Simulation summary

PBEsol predicts that GaInBP3 (Imm2, #44) has a ΔHf of -0.07 eV per atom.

optB88-vdW predicts that Ta2PtGa3 (R-3m) (remark: doubtful: it includes the strain energy of another functional's geometry) has a ΔHf of -0.27 eV per atom.

SevenNet-0 (machine-learned potential) gives GaAl3PAsSb2 (Amm2, #38) a ΔHf of -0.31 eV per atom.

rVV10 gives SnPb7Se8 (P4/mmm, #123) (remark: doubtful: it includes the strain energy of another functional's geometry) a ΔHf of -0.55 eV per atom.